Calculated properties

monoclinic AlB7N8 in Cm, no. 8
functional: PET-OMAD-S+D3(BJ) (machine-learned potential)
heat of formation: -1.2 eV per atom

orthorhombic Pt3Zn3Sb2 in Pmm2, no. 25
functional: r2SCAN
remark: doubtful: it includes the strain energy of another functional's geometry
heat of formation: -0.2 eV per atom

YInO3 in R32
functional: PBEsol
heat of formation: -2.6 eV per atom

trigonal Ag2In3 in P-3m1, no. 164
functional: PBE
heat of formation: 0.0 eV per atom